crystal	symmetry	case	functional	remark	magnetic moment [μB per atom]
Na2VS2F	C2/m	+3.38% shear strain between [010] and [100]	optPBE-vdW	-	0.00
UCu2P2O10	C2/m	-	HSE03	-	0.00
NiFe3O6	Cmmm	-	AM05	not the ground state	0.65
CaFeSb2	P4/nmm	-	DFT (LDA)	-	0.00